Simulation summary

Co3Pt3Ni (R3m, no. 160) was studied in PBEsol+DMFT, where its largest lasting moment of a d shell in the paramagnet equals 1.344 μB, its largest instantaneous moment of a d shell equals 1.806 μB and its mass enhancement of the quasiparticles equals 2.683.
SrCaPd2O6 (Amm2, no. 38) was studied in MACE-MPA-0 (machine-learned potential), where its bulk modulus equals 122 GPa.
V substituting for Nb in Nb3In (Pm-3n) (1 in 24) was studied in DFT-HSE06 (remark: doubtful: it includes the strain energy of another functional's geometry), where its substitution energy equals 0.37 eV.
The (110) surface plane of Zr4Zn3Al (P4/mmm, no. 123) (8.6 Å film) was studied in DFT (LDA) (remark: doubtful: it includes the strain energy of another functional's geometry), where its surface energy equals 1.88 J/m2.
Na(Li) (4-fold site) in K2Li3I5 (C2/m, no. 12) (1 in 9) was studied in DFT-PBEsol, where its substitution energy equals 0.15 eV.
Neutral Cu(Zn) in Cu2ZnI4 (P-42m, no. 111) (28-atom cell, from the pure elements) was studied in DFT-r2SCAN, where its formation energy equals 1.20 eV.
Neutral N(P) (site 1 of 2) in Ga7N2P2As3 (P1, no. 1) (28-atom cell) was studied in DFT-HSE06, where its calculated widest gap near the Fermi level equals 0.710 eV and its calculated gap between filled and empty levels equals 0.710 eV.
Within SOGGA, a (100) film of LaAg2Zn2 (about 8 Å thick (on the ordered crystal's own axes), with Hg for the outermost Ag) is found to have a work function of 3.64 eV.
Within DFT-r2SCAN, I(Te) (site 2 of 2) in a sheet of Mo5S7SeTe2 (25% I) is found to have a calculated widest gap near the Fermi level of 1.064 eV and a calculated gap between filled and empty levels of 0.041 eV.
Within DFT-r2SCAN, FeCo3Pt2Ni6 (Immm, no. 71) is found to have a calculated band gap of 0.00 eV.
Within DFT-PBEsol, a neutral Mg-on-Zn antisite in Mg5AuZn2 (Fmmm) (32-atom cell) is found to have a density of states within about 0.4 eV of the Fermi level of 0.325 states/eV per atom.
Within HLE17, the (110) surface plane of Zr2AgIn (P4/mmm, no. 123) (6.6 Å film) is found to have a work function of 4.18 eV.
The (110) surface of Sb2OS2 (Cmc21) (3.7 Å film) was studied in DFT-r2SCAN, where its calculated band gap equals 1.82 eV.
Ge5Sb3 (Pm-3m, no. 221) was studied in AM05, where its volume equals 22.6 Å³/atom.
Within HSE12s, the (11-20) surface plane of CaCu2Al (R3m, no. 160) (10.4 Å film) is found to have a work function of 3.68 eV.
Neutral Mg(Ti) in MgTiZn6 (P4/mmm, no. 123) (32-atom cell) was studied in DFT-r2SCAN, where its mean outward shift of the defect site's first shell of neighbours equals 0.046 Å and its largest shift of a host atom equals 0.064 Å.
Si substituting for Cu in Cu2ZnSnSe4 (I-42m) (12.5% Si) was studied in DFT-HSE06, where its calculated gap between filled and empty levels equals 0.000 eV.
As(Se) in a sheet of Th2S2SeH2 (1 in 4) was studied in DFT-r2SCAN, where its lattice constant a equals 4.052 Å, its height between the outermost atoms equals 7.237 Å, its mean distance from the doped site to its 12 nearest neighbours equals 3.087 Å and its change in area per atom equals 0.939 %.
The (10-10) surface plane of Y6AlTe2 (P-62m, no. 189) (21.3 Å film) was studied in HISS (remark: doubtful: it includes the strain energy of another functional's geometry), where its surface energy equals 0.63 J/m2.
NbPd7 (I4/mmm, no. 139) was studied in DFT-PBEsol, where its elastic constant C33 equals 285.2 GPa, its elastic constant C44 equals 109.6 GPa, its Poisson's ratio (Hill average) equals 0.322, its longitudinal speed of sound in a polycrystal equals 5.252 km/s, its transverse speed of sound in a polycrystal equals 2.691 km/s and its elastic Debye temperature equals 365.7 K.
Within DFT (LDA), neutral N(i) in Ti4InSbN2 (P-6m2, no. 187) (32-atom cell) is found to have a density of states within about 0.4 eV of the Fermi level of 0.552 states/eV per atom.
Within MGGAC, Sb(Co) in C15 NbCo2 (25% Sb) is found to have a density of states within about 0.4 eV of the Fermi level of 1.124 states/eV per atom.
SrSn5Te6 (C2/m, no. 12) was studied in SevenNet-0 (machine-learned potential) (remark: without LO-TO splitting), where its highest zone-center phonon equals 123 cm-1.
Within DFT-HSE06, a sheet of In2ZrI6 (R-3) (3 layers) is found to have an ionization potential of 5.93 eV.